Simulation summary

Q: What does HSE06 give for ScHfIrCu in F-43m?
A: The calculated band gap Eg is 0.00 eV.

Task: estimate the MS-B86bl result for a (100) film of BaPt2Ga2 (about 9 Å thick, with Sn for the outermost Ga).
Answer: density of states within about 0.2 eV of the Fermi energy 0.569 states/eV per atom